DFT-PBEsol run on orthorhombic SnSiGe2 in Pmc2_1, (010) surface plane, 21.3-Å-thick slab passivated with hydrogen finished: electron affinity (EA) = 3.99 eV
DFT (LDA) run on orthorhombic AlAgS2 in Pna2_1, (100) surface plane, 9.9 Å thin film finished: electron affinity (EA) = 4.43 eV